Simulation summary

1. CGe13Si2 (P3m1), +1% biaxial strain in the (0001) plane: r²SCAN mean density of states in a window of roughly ±0.4 eV centred on E_F 0.059 states/eV per atom, total energy per atom referenced to zero strain 2.359 meV per atom, mean in-plane stress (negative in compression) 1.883 GPa
2. TaIrCo4 (F-43m, cubic), (001) plane strained biaxially by +0.75%: PBEsol mass per unit volume 14.09 g/cc, average nearest-neighbor distance ⟨d_NN⟩ 2.448 Å, shortest Co–neighbor distance in the first coordination shell 2.314 Å, longest Co–X distance (X = first-shell neighbor) 2.355 Å, relative change in the (001) interplanar spacing -0.682 %